{"compound": "decomposition of chemisorbed or physisorbed CH₃I to surface-bound CH₃ and I on Co/Si-terminated CoSi₂(110)", "method": "rev-vdW-DF2", "C-I separation at the saddle point for the dissociating bond [angstrom]": 2.67, "ν‡ (magnitude of the imaginary frequency, fixed slab) [cm^-1]": 386, "net adsorbate charge at the transition state from Bader analysis [e]": -0.13, "zero-point energy contribution to the forward activation barrier [eV]": -0.05}